- GaAl2Sb2As [No. 156]: r2SCAN meta-GGA (remark: without LO-TO splitting) highest phonon wavenumber at q = 0 (without LO–TO splitting) 358 cm^-1